{"compound": "SiC₃", "space_group": "P4̄m2, #115", "method": "GFN1-xTB (tight binding)", "remark": "doubtful: the cell and its end members may not have kept one structure", "energy of mixing from Si and C in the Fd-3m structure [meV/atom]": 585.3}
{"compound": "β-SiC", "method": "DFT-PBE", "energy of mixing from Si and C in the Fd-3m structure [meV/atom]": -271.6}